DFT results

Task: estimate the r2SCAN result for Cu at the Σ3 (112)[1-10] coherent twin boundary in bcc Mo (substitutional (Mo replaced), solute loading 1.37 atoms per nm²).
Answer: minimum Cu-Mo distance 2.66 Å, Bader partial charge on the Cu solute -0.41 e and segregation-induced normal expansion of the grain boundary, relative to the undecorated boundary -0.03 Å